{"formula": "a-InGaZnO (In:Ga:Zn = 1:3:6)", "case": "Zn atom (bonded to 4 O at 1.92 to 2.08 Å), defect-free, melt-quenched sample 5", "xc": "r2SCAN meta-GGA", "remark": "such values missed their lab check; a learned potential made the glass", "⁶⁷Zn NMR quadrupolar coupling parameter C_Q [MHz]": 22.2, "η (EFG)": 0.40}
{"formula": "amorphous In-Ga-Zn oxide (In:Ga:Zn = 4:1:1)", "case": "O atom (bonded to 4 In; 3.93 Å from the defect) at an O vacancy holding two H (charge 0; as two H on metals; the missing O was bonded to 4 In; nearest metals In at 2.1 Å, In at 2.2 Å, In at 2.3 Å, In at 2.4 Å and Ga at 3.2 Å)", "xc": "r2SCAN meta-GGA", "remark": "such values missed their lab check; a learned potential made the glass; the sign means little, as η is near 1", "¹⁷O C_Q [MHz]": -1.95, "η (EFG)": 0.92}
{"formula": "shorted capacitor of polar (Pca21) Hf0.5Zr0.5O2 (001) on Ti-ended TiN(111) and under Au(111)", "case": "8 cation planes thick, ordered alloy, rock-salt TiN and fcc Au strained to fit the film, abrupt single-domain model, polarization counted from cubic fluorite, polarized toward the top interface", "xc": "r²SCAN+rVV10", "remark": "not checked against measurements; an electrode reconstructed", "zero-field Pz of the mid-film structure (cubic fluorite reference) [μC/cm²]": 74.2, "D (mid-film) [μC/cm²]": 80.1, "out-of-plane lattice strain in the center of the film relative to bulk under the same in-plane strain [%]": -1.1}
{"formula": "wurtzite GaN", "sg": "P6_3mc", "case": "zinc–magnesium defect pair (Zn(Ga)–Mg(Ga)), charge -1, spin 1/2, about C1 symmetry, nucleus: Mg with 4 N at 2.01 to 2.10 Å, part of the defect, 2.1 Å from the atom with the most spin", "xc": "HSE06 hybrid DFT", "remark": "the isotropic part lacks core polarization", "²⁵Mg A-tensor eigenvalue closest to zero [MHz]": 0.25, "²⁵Mg A-tensor eigenvalue ranked second by absolute value [MHz]": 4.28, "magnesium-25 hyperfine interaction along the principal axis of strongest coupling [MHz]": 4.37}
{"formula": "PtSSe-on-PtSe2 heterobilayer at a fractional upper-layer shift of 5/6 of the long unit-cell diagonal from the AbC CbA registry, PtSSe ordered Se-Pt-S bottom to top", "case": "strain-matched to a common lattice, stacking letters run upward with anion sites capitalized, AbC AcB falls at 1/3", "xc": "r²SCAN+rVV10", "remark": "not checked against measurements", "total energy minus that of the AbC AcB-stacked structure [meV per unit cell]": 66.10, "van der Waals gap (distance between facing atomic planes) [Å]": 3.537, "electrostatic potential difference (vacuum above minus vacuum below) [mV]": -727.2}
{"formula": "a free-standing (111) film of 6 cation layers cut from polar orthorhombic (Pca21) Hf0.5Zr0.5O2", "case": "polar axis c, Hf and Zr in alternate planes, with 1 × (OH⁻ added on the positive face and H⁺ added on the negative face), doped with 1 Ge for Hf per 45 Å² cell, dopants in the outermost cation layer at the polarization's negative face", "xc": "r²SCAN on r²SCAN+rVV10 geometries", "remark": "not checked against measurements; includes a lasting rearrangement of the host", "Ge solution energy with rutile GeO2 as reactant and monoclinic HfO2 as product [eV per Ge]": 0.473}
{"formula": "amorphous Ga-Zn-O with Ga:Zn = 5:1", "case": "O atom (bonded to 2 Ga and 1 Zn; 2.39 Å from the defect) at interstitial H (charge +1; as a hydroxyl; nearest metals Ga at 2.4 Å, Ga at 2.4 Å, Ga at 2.4 Å, Ga at 2.5 Å and Ga at 2.9 Å)", "xc": "r2SCAN meta-GGA", "remark": "not checked against measurements; a learned potential made the glass; without the cell's charged background, about 0.2 eV higher per unit of positive charge; with the core hole its sign may differ", "ΔEB(O 1s, initial state) with respect to the pristine-film O average [eV]": 0.52, "defect-induced initial-state shift in the O 1s binding energy of the same atom [eV]": 0.35}
{"formula": "diamond cubic Si", "case": "vacancy–antimony defect pair (V(Si)–Sb(Si)), lowest-energy configuration for each charge state", "xc": "HSE06 hybrid DFT", "remark": "the spin is unsure", "Fermi level above EV at which the stable charge state changes between 0 and -1, for a hydrostatic volume change of -1.5% [eV]": 0.759, "Fermi level above EV at which the stable charge state changes between 0 and -1, for a hydrostatic volume change of +1.5% [eV]": 0.823, "thermodynamic transition level (0/-1) relative to the valence band maximum, uniaxial stress along [110] giving -1% strain, energetically preferred orientation [eV]": 0.770, "thermodynamic transition level (0/-1) relative to the valence band maximum, uniaxial stress along [110] giving +1% strain, energetically preferred orientation [eV]": 0.722}
{"formula": "Al substituting for Cu at the coincidence interface of Al-terminated θ-CuAl2(001) with Ta-terminated WC-type TaN(0001)", "case": "3:15 surface-cell coincidence at 15° rotation, TaN strained by 0.1% and -3.7%, one antisite atom per 1.08 nm²", "xc": "RPBE", "remark": "the same calculation in r2SCAN missed its lab check; an idealized interface, with no sites tried inside the TaN; the fracture surfaces are metastable; may depend strongly on the coverage; the conductor would break within itself first", "Rice–Wang change in the work of separation per antisite atom on the CuAl2 fracture surface (negative if embrittling) [eV]": -0.45}
{"formula": "Ti", "sg": "P6_3/mmc", "case": "rhodium impurity atoms dissolved", "xc": "RPBE on r²SCAN geometries", "remark": "the same calculation in r2SCAN missed its lab check", "equilibrium activation energy for diffusion by the interstitial mechanism, relative to its most stable site [eV]": 1.77}
{"formula": "m-HfO2", "case": "copper–lutetium defect pair (Cu(i)–Lu(Hf)), charge +1, spin 1/2, about C1 symmetry, nucleus: Hf with 7 O at 2.05 to 2.20 Å and 1 Cu at 2.55 Å, 2.55 Å from the atom with the most spin", "xc": "r²SCAN on HSE06 geometries", "remark": "hardly checked against measurements for such a metal; the isotropic part lacks core polarization", "isotropic hyperfine coupling constant of ¹⁷⁷Hf [MHz]": -5.96, "¹⁷⁷Hf dipolar HFC A_dip (A∥ = A_iso + 2A_dip) [MHz]": -0.31}
{"formula": "the gas-phase ligand exchange TaCl5 + GeH4 → TaHCl4 + GeH3Cl", "xc": "ωB97X-D3(BJ)", "entropy of activation at 298 K and 1 bar (singlet pathway, from separated reactants) [J/(mol K)]": -136.6, "ZPVE term in the enthalpy barrier for the singlet channel with respect to infinitely separated reactants [kJ mol⁻¹]": 6.3}
{"formula": "(101) surface of α-cristobalite SiO2 with 4.9 Q³ silanols/nm²", "case": "band of the O-H stretch of weakly hydrogen-bonded OH bonded to Si (one mode per cell) at the reacting site after the step O-H* + SiMe3(NC4H8) → O-SiMe2(NC4H8)* + CH4, 1.6 nm² surface cell", "xc": "DFT (PBEsol)", "remark": "not checked against measurements; the product may have lower forms; rough, from few k-points", "absolute IR intensity A per cell (E ∥ surface, both directions summed) [km/mol]": 450}
{"formula": "wurtzite AlN", "sg": "P63mc", "case": "Ga on Al's site next to a vacancy of N, charge -2, spin 1/2, about Cs symmetry, nucleus: Al with 3 N at 1.94 to 1.96 Å, 2.71 Å from the atom with the most spin, mean of 2 alike", "xc": "HSE06 hybrid DFT", "remark": "the isotropic part lacks core polarization", "²⁷Al Fermi contact coupling A_iso [MHz]": 338, "²⁷Al dipolar hyperfine coupling b (A∥ = a_iso + 2b) [MHz]": 19.8}
{"formula": "TS4 for the aqueous cleavage of the Zr-O bond in the ZrF3-OZr(OH)3 cluster model of ZrO2 by H3PO4", "case": "3 further explicit waters, etchant at 1 mol/L, a path on which the metal first binds the new group; at this point: Zr-O breaks", "xc": "ωB97M-V/SMD//B3LYP-D4", "Wiberg index of the scissile Zr–O bond to the leaving group": 0.10}
{"formula": "O diffusion along the coincidence interface of Ir(111) with Si-terminated 3C-SiC(111)", "case": "matched at 4:3 surface cells, rotated by 30°, SiC strained by 1.9% and 1.9%", "xc": "r2SCAN meta-GGA", "remark": "this method missed its lab check; an idealized interface", "barrier to interstitial diffusion of O along [-101] [eV]": 1.91, "barrier to interstitial diffusion of O along [1-21] [eV]": 1.91}